Computed values

[PW91] GaAl (R-3m): computed E_gap = 0.0 eV
[SCAN] B2 LuMg (Pm-3m): DOS near E_F (about ±0.2 eV) = 1.020 states/eV per atom, mean magnitude of the group velocity on the Fermi surface = 4.162 10⁵ m/s
[r²SCAN] SnGe3Te4 (C2/m), -2.4% uniaxial strain along [100]: cell volume per atom = 28 Å3/atom
[r²SCAN+D4] CaH2O2 (P-3m1), +3% biaxial strain in the (0001) plane: energy relative to the unstrained structure = 7.153 meV/atom, mean biaxial stress (tension positive) = 3.927 GPa
[WC] Ba2ZrTiO6 (P4/mmm): cell volume per atom = 14 Å3/atom
[LAK] HgZnBr4, sheet: computed smallest direct gap = 2.707 eV
[GGA-PBEsol] PZT 50/50 (P4/mmm) (remark: without LO-TO splitting): highest optical phonon frequency at Γ = 742 cm⁻¹
[DFT-LDA] Sr2ZrTiO6 (P4/mmm): cell volume per atom = 13 Å3/atom
[GGA-PBEsol] CuAu-ordered GaAlN2, -1% uniaxial strain along [001]: cell volume per atom = 11 Å3/atom
[PBE+U] Ba3FeTa2O9 (C2/m): cell volume per atom = 14 Å3/atom
[GGA-PBEsol] Ga2SeTe2, two-dimensional structure, on the lattice of Sc2SeTe2: work function φ = 5.3 eV
[GGA-PBEsol] Al2Mo (P-3m1): wavenumber of the lowest-lying optical phonon at the Brillouin zone centre (negative if imaginary) = 70.38 cm⁻¹